Computed values

Q: What does r2SCAN molecular dynamics give for the recoil ejection of Cu from the surface of initially clean Cu(111) with 9.1 F atoms added per nm² (0 K, 0.66 nm² cell, one trajectory: Cu kicked outward along the normal with 5.908 eV, 9 Cu-Cu and 2 Cu-F bonds to the surface, 1.33 Å below the topmost atom) (remark: may be off, as the trajectory didn't conserve energy well)?
A: The rise of the Cu (at 112.27 fs) is 3.57 Å, the rise of the Cu (at 135.15 fs) is 4.02 Å and the rise of the Cu (at 167.84 fs) is 4.55 Å.